Simulation summary

* MgAg2GeO4 (I-4, tetragonal): LDA (remark: doubtful: the gap is so narrow that the bands may be crossed or inverted) computed smallest direct gap 0.303 eV
* intermetallic BaCuGa2(001) surface (Cmcm, orthorhombic), t_film = 14.2 Å: HSE06 (remark: doubtful) density of states within about 0.2 eV of the Fermi level 0.360 states/eV per atom